DFT results

At the PBEsol level, BaSb3 (space group #14) (-2.4% biaxial strain in the (001) plane) shows an E_strain of 6.049 meV per atom and a direction-averaged in-plane stress σip (positive for tension) of -1.136 GPa.
At the r2SCAN level, L12 Pt3Ga (+4.5% shear strain between [110] and [001]) shows a calculated energy gap of 0.00 eV.
According to TASK, CdAsI (space group #11) (-1.5% biaxial strain in the (001) plane) has an average DOS within approximately ±0.2 eV of the Fermi level of 0.166 states/eV per atom.
At the HSE06+D3(BJ) level, VW3Se6Te2 (space group #187) shows a total magnetic moment per atom of 0.08 μ_B/atom.
At the MACE-MPA-0 (machine-learned potential) level, ZrV3Co4Ge4 (space group #6) (remark: without LO-TO splitting) shows a highest Γ-point phonon frequency of 292 cm^-1.
According to GAM, Ge4SiC (space group #156) (at 5 GPa) has a calculated energy gap of 0.00 eV.
At the HSE06 level, FeTl3 (space group P42/mnm) shows a total magnetic moment per atom of 0.74 μ_B/atom.
At the SG4 level, SrIr3Ga2 (space group P6/mmm) (+2.25% shear strain between [1-100] and [11-20]) shows an E_strain of 2.338 meV per atom and a shearing stress of 1.881 GPa.
According to HSE06, CoIr3 (space group I4/mmm) (remark: doubtful: it includes the strain energy of another functional's geometry) has a ΔHf of -0.06 eV atom⁻¹.
According to r2SCAN, CsHgZnSe2 (space group #67) has a mean atomic volume of 32.8 Å³ per atom.
At the TASK level, SrSb2O4 (space group #166) shows a calculated direct band gap of 3.463 eV.
According to r2SCAN, Li2MgY3S6 (space group #12) has an average DOS within approximately ±0.4 eV of the Fermi level of 0.228 states/eV per atom, a Hill-averaged shear modulus GH of 40.47 GPa, a Hill Young's modulus EH of 100.3 GPa, a VRH Poisson's ratio of 0.239, an isotropic aggregate VP of 5.841 km/s and an isotropic aggregate VS of 3.420 km/s.